Within r2SCAN ΔSCF, an In atom (with a share of the trapped electrons; neighbours O at 2.07, 2.12 and 2.22 Å; nearest metal In at 2.86 Å; 3.28 Å from the defect) at interstitial H (charge -1; as a hydroxyl; nearest metals In at 2.6 Å, In at 2.6 Å, In at 2.8 Å, In at 2.9 Å and In at 3.3 Å) in amorphous In-Ga oxide (In:Ga = 2:1) (remark: not checked against measurements; a learned potential made the glass; metals trap two of the electrons, and in HSE06 such forms are almost never as stable as charge +1; without the cell's charged background, about 0.2 eV higher per unit of positive charge) is found to have a core-level In 3d binding-energy shift (relative to its element's mean in the defect-free film) of -0.55 eV.